According to RPBE//r²SCAN+rVV10, the reaction H2 → H* + H* (dissociative adsorption) on fully dehydroxylated α-quartz SiO₂(0001) surface terminated by siloxane bridges (computational cell spanning 1.44 nm^2) (remark: r2SCAN+rVV10 missed its lab check on barriers; another bond may react more easily; may be largely strain) has a reaction barrier with respect to the adsorbed initial state of 3.40 eV, a transition state energy ETS referenced to the non-interacting reactants of 3.41 eV and a ΔE‡_rev of 0.80 eV.
At the HSE06-D3//r²SCAN+rVV10 level, GeH₄ on clean hexagonal La₂O₃(0001) (intact molecule, surface coverage 0.83 nm^-2) (remark: not checked against measurements) shows a binding energy to the surface (negative if bound) of -0.43 eV.
According to r²SCAN on r²SCAN+rVV10 geometries, the reaction Si-CH3 + H2S → Si-SH + CH4 of one molecule with one Si-CH3 bond in porous OSG (SiCOH) network of composition Si₂₇C₁₈O₄₅H₅₄ with three Si atoms for every two methyl groups (for one 1.84 Å Si–C bond selected for low product energy, attacked Si coordinated by 3 O and 1 C, leaving C by 3 H and 1 Si, at 109°, 111° and 113° to the breaking bond) (remark: barely checked against measurements; the glass is a bond-switching model; probably about 0.2 eV too low, to judge by coupled cluster on molecules) has a ΔE‡ (relative to the separated gas molecule and glass) of 2.78 eV and a barrier to reaction from the molecule's energetically most favourable state beside the bond of 2.95 eV.
According to harmonic transition-state theory on rev-vdW-DF2, the reaction SiH2I2* → SiHI2* + H* on Si-terminated MnP-type RhSi(011) (axes b < a < c) precovered with 4.4 PF3 per nm² (periodic surface cell of 1.58 square nanometres) (remark: this method missed its lab check on clean surfaces' barriers) has a log10 of the rate constant of the forward reaction in s⁻¹ at 200 °C of 3.2, a log10 of the rate constant of the forward reaction in s⁻¹ at 300 °C of 4.7, a log10 of the rate constant of the forward reaction in s⁻¹ at 400 °C of 5.8, a 300 °C reverse rate constant per site at unit coverages, log10(k/s⁻¹) of 4.2 and a log10 γ (reaction probability per gas-phase collision with the surface, no blocking by the layer, 300 °C) of -9.5.
According to HSE06 ΔSCF on r²SCAN geometries, the complex formed by substitutional As on the Si site and substitutional F on the C site (AsSi–FC) in 4H-carborundum (4H polytype, charge 0, on the Si site with 4 C at 1.89 to 1.90 Å and the C site with 4 Si at 1.89 Å, atom: F with 2 Si at 1.63 to 1.91 Å, part of the defect) (remark: such values missed their lab check, which had only other elements) has a F 1s BE shift referenced to the fluorine-on-carbon defect with charge +1 of -1.16 eV.
According to harmonic transition-state theory on RPBE//rev-vdW-DF2, the reaction Rh(acac)(cod)* → Rh(cyclo[CCH2CH2CHCHCH2CH2CH])(acac)* + H* on Rh(211) (acac: acetylacetonate, cod: 1,5-cyclooctadiene) has a log10 of the rate constant of the forward reaction in s⁻¹ at 200 °C of 11.3, a log10 of the rate constant of the forward reaction in s⁻¹ at 300 °C of 11.7, a log10 of the rate constant of the forward reaction in s⁻¹ at 400 °C of 12.0 and a reactive sticking coefficient at 300 °C (log10) of -5.6.
According to r²SCAN on r²SCAN+rVV10 geometries, a surface Ga atom (bonded to 5 O; 4.8 Å below the adsorbate-free surface's top heavy atom) beside the adsorbed product of the step O-H* + O-Ta(NMe2)4* → (O)2Ta(NMe2)3* + HNMe2 (earlier: Ta(NMe2)5 binds at O-H and loses NMe2 as HNMe2) on amorphous InGaZnO₄ with a surface OH density of 6.9 nm⁻² (coverage 0.86 × 10¹⁴ cm⁻²) (remark: one small patch, and a learned potential made the glass; the surface is metastable, as it has a lower form; the product may have lower forms) has a Bader effective charge of gallium in the ground state of 1.87 e and a Bader charge of Ga with the core hole (hole charge included) of 2.24 e.
At the r²SCAN+rVV10 level, the reaction C(CH3)3* → H* + CH2C(CH3)2(g) (β-hydride elimination; the group's β H atom goes to a surface As atom that is two bonds from its site) at the two atoms of one dimer (As-C(CH3)3 and bare As) on otherwise clean AlAs(001)-c(4×4)β (at the center dimer of a dimer block, 1.28 nm² supercell) shows a ΔE_ZPE of the reaction, with the products at infinite separation of -0.17 eV.